Task: estimate the GGA-PBE result for MoN (P63/mmc, No. 194) (-2% biaxial strain in the (0001) plane).
Answer: cell parameter a 2.798 Å, length of lattice vector c 11.51 Å, crystal density 9.356 g/cc, avg. NN distance r_NN 2.147 Å, minimum first-shell distance around Mo 2.131 Å and distance from Mo to its farthest first-shell neighbor 2.197 Å
Experimentally, unstrained MoN (hexagonal) has a density of 9.2 g/cm³ (298 K).

Task: estimate the GGA-PBE result for TiTaSi4 (F222, No. 22) (at 16 GPa).
Answer: cell parameter a 4.683 Å, unit-cell edge length b 8.046 Å, length of lattice vector c 8.450 Å, crystal density 7.117 g/cc, avg. NN distance r_NN 2.492 Å and minimum first-shell distance around Ti 2.518 Å

Task: estimate the GGA-PBE result for BaSrTi2O6 (Amm2, No. 38) (+3% uniaxial strain along [010]).
Answer: cell parameter a 3.940 Å, unit-cell edge length b 8.157 Å, length of lattice vector c 8.089 Å, crystal density 5.324 g/cc, avg. NN distance r_NN 2.091 Å and minimum first-shell distance around Ba 2.805 Å

Q: What does r2SCAN+D3(BJ) give for NbMoS3Se (P3m1, No. 156) (at 2 GPa)?
A: The cell parameter a is 3.259 Å, the length of lattice vector c is 12.11 Å, the crystal density is 5.424 g/cc, the avg. NN distance r_NN is 2.449 Å, the minimum first-shell distance around Se is 2.567 Å and the distance from Se to its farthest first-shell neighbor is 2.567 Å.